DFT results

Q: What does MGGAC give for B3N2P in I-4m2, tetragonal?
A: The calculated band gap is 2.0 eV.

Q: What does rVV10 give for Bi2BaTe4 in R-3m, rhombohedral?
A: The calculated band gap is 0.4 eV.

Q: What does HSE06 hybrid DFT give for GaSc2N3 in P-3m1, trigonal?
A: The calculated band gap is 1.9 eV.

Task: estimate the HSE06 hybrid DFT result for Mg2BaO3 in Immm, orthorhombic.
Answer: calculated band gap 4.7 eV

Task: estimate the r2SCAN meta-GGA result for Mg2Zn3Se4Te in R3m (-3.6% uniaxial strain along [1-100]).
Answer: calculated band gap 0.9 eV

Q: What does HSE06 hybrid DFT give for SnBi2PbO6 in R3, rhombohedral?
A: The calculated band gap is 3.4 eV.

Q: What does HISS give for YMgAl4 in F-43m?
A: The calculated band gap is 0.0 eV.

Q: What does HSE06 hybrid DFT give for ZnBeSeTe in P3m1, trigonal (pressurized to 0.5 GPa)?
A: The calculated band gap is 2.3 eV.

Q: What does HSE06 hybrid DFT give for GeSi5 in Imm2, orthorhombic?
A: The calculated band gap is 1.1 eV.

Task: estimate the HSE06 hybrid DFT result for MgRh2PtB in P4/mmm.
Answer: calculated band gap 0.0 eV

Q: What does HSE06+D3(BJ) give for AlInS3 in R3m, rhombohedral (biaxially strained by +0.75% in the (0001) plane)?
A: The calculated band gap is 2.8 eV.

In experiments on SnO2 (phase not stated), the band gap is 3.5 eV (approximate value, undoped n-type).
Q: What does HSE06 hybrid DFT give for SnO2 in C2/m, monoclinic?
A: The calculated band gap is 3.5 eV.